First-principles data

HfOsAs (P6̄2m, #189) was studied in DFT (r2SCAN), where its bulk modulus K equals 224 GPa. Within DFT (r2SCAN), Co₃TeSe₂ (Pmmn, #59) (without spin polarization) is found to have an E_form of -0.10 eV per atom. As measured, YTaO4 (phase not stated) has a density of 7.5 g/cm³ (Nb-activated phosphor). T-YTaO4 (I41/a) was studied in DFT (r2SCAN), where its D_calc equals 7.48 g/cm^3, its ΔE vs. competing phases equals 18 meV atom⁻¹ and its cohesive energy equals 7.42 eV per atom. Zr2Co3Si (R-3m) was studied in DFT (r2SCAN), where its E_form equals -0.47 eV per atom. AgRuF₈ (P2/m, #10) was studied in DFT-PBE, where its net magnetization equals 0.50 μB per atom. Within GW (G0W0@r²SCAN), LiMgAlF6 (P312) (start: r²SCAN) is found to have a theoretical band gap of 13.39 eV. Within r²SCAN+rVV10, CeCuF₆ (C2/m, #12) is found to have an E_form of -3.12 eV per atom. Cs₂Nb₃Tc₃S₆ (Pm, #6) was studied in PBEsol, quasi-harmonic to first order, where its αL (directional mean, 300 K, PBEsol) equals 22.3 ppm/°C and its PBEsol Grüneisen parameter γ at room temperature equals 0.97.